We ran rev-vdW-DF2 on Mo(CH3C(CH2)(CH3)N)((CH3)3CN) adsorbed on Si-terminated hexagonal MoSi2(10-11) and found that its longest Mo-N bond length in the adsorbate is 2.13 Å and its longest C-N bond length in the adsorbate is 1.53 Å.